Computed values

According to HSE06 hybrid DFT, the Ti–H complex (Ti_Mg–H_i) in magnesium monoxide (charge -1, spin 1, about C3v symmetry, nucleus: Ti with 1 H at 1.69 Å and 6 O at 2.23 to 2.25 Å, part of the defect and with the most spin) (remark: transition-metal guests' couplings missed their lab check; the orbital term is left out, and may be large) has a ⁴⁷Ti anisotropic hyperfine coupling b (A∥ = a + 2b) of 4.16 MHz.
At the DD-PBE0 on HSE06 geometries level, Ti at an interstitial site in gallium monoarsenide (charge +2, spin 1, about C3v symmetry, nucleus: Ti with 4 Ga at 2.66 to 2.71 Å and 6 As at 2.79 to 2.87 Å, part of the defect and with the most spin) (remark: transition-metal guests' couplings missed their lab check; the orbital term is left out, and may be large) shows a ⁴⁷Ti anisotropic hyperfine coupling b (A∥ = a + 2b) of 3.71 MHz.
According to r²SCAN on HSE06 geometries, N on O's site next to Ti on Zr's site in monoclinic ZrO2 (P21/c) (charge +2, spin 1/2, on the O site with 3 Zr at a mean 2.09 Å, about C1 symmetry, nucleus: Ti with 6 O at 1.92 to 2.28 Å and 1 N at 2.02 Å, part of the defect, 2.02 Å from the atom with the most spin) (remark: transition-metal guests' couplings missed their lab check; the orbital term is left out, and may be large; in a test radical the isotropic part was over 25% off the all-electron value) has a ⁴⁷Ti anisotropic hyperfine coupling b (A∥ = a + 2b) of -0.47 MHz.
According to DD-PBE0 on HSE06 geometries, N on O's site next to N on O's site in anatase TiO2 (I41/amd) (charge +1, spin 1/2, about Cs symmetry, nucleus: Ti with 5 O at 1.93 to 2.01 Å and 1 N at 2.05 Å, 2.05 Å from the atom with the most spin) (remark: hardly checked against measurements for such a metal; this charge is never the stable one; the orbital term is left out, and may be large) has a ⁴⁷Ti anisotropic hyperfine coupling b (A∥ = a + 2b) of 2.79 MHz.
At the r²SCAN on HSE06 geometries level, the Ti–H complex (Ti_Ga–H_i) in β-gallia (charge +1, spin 1/2, on the Ga site with 6 O at a mean 2.00 Å, about C1 symmetry, nucleus: Ti with 6 O at 1.95 to 2.21 Å, part of the defect and with the most spin) (remark: transition-metal guests' couplings missed their lab check; the orbital term is left out, and may be large; in a test radical the isotropic part was over 25% off the all-electron value) shows a ⁴⁷Ti anisotropic hyperfine coupling b (A∥ = a + 2b) of 16.5 MHz.
At the DD-PBE0 on HSE06 geometries level, the F–Ti complex (F_O–Ti_Hf) in ferroelectric orthorhombic hafnium dioxide (charge +2, spin 1/2, on the O site with 3 Hf at a mean 2.10 Å, about C1 symmetry, nucleus: Ti with 6 O at 1.88 to 2.10 Å and 1 F at 2.47 Å, part of the defect, 2.1 Å from the atom with the most spin) (remark: transition-metal guests' couplings missed their lab check; the electron may be partly the host's own; the orbital term is left out, and may be large) shows a ⁴⁷Ti anisotropic hyperfine coupling b (A∥ = a + 2b) of 0.22 MHz.
At the PBEsol on HSE06 geometries level, the Si–Ti complex (Si_Al–Ti_Al) in aluminium nitride (charge +1, spin 1/2, about C1 symmetry, nucleus: Ti with 4 N at 1.95 to 2.06 Å, part of the defect and with the most spin) (remark: transition-metal guests' couplings missed their lab check; the orbital term is left out, and may be large) shows a ⁴⁷Ti anisotropic hyperfine coupling b (A∥ = a + 2b) of 13.5 MHz.
According to PBEsol on HSE06 geometries, the Ti–vacancy complex (Ti_Hf–v_O) in zircon-type hafnium(IV) silicate (charge +1, spin 1/2, about Cs symmetry, nucleus: Ti with 7 O at 2.02 to 2.50 Å, part of the defect and with the most spin) (remark: transition-metal guests' couplings missed their lab check; the orbital term is left out, and may be large) has a ⁴⁷Ti anisotropic hyperfine coupling b (A∥ = a + 2b) of 14.5 MHz.
According to PBEsol on HSE06 geometries, the Mg–Ti complex (Mg_Si–Ti_Si) in 4H-carborundum (4H polytype, charge 0, spin 1, on the quasi-cubic site of Si and the quasi-cubic site of Si, about C1 symmetry, nucleus: Ti with 4 C at 1.91 to 2.03 Å, part of the defect, 4.98 Å from the atom with the most spin) (remark: transition-metal guests' couplings missed their lab check; the ground state is unsure; the orbital term is left out, and may be large) has a ⁴⁷Ti anisotropic hyperfine coupling b (A∥ = a + 2b) of 0.30 MHz.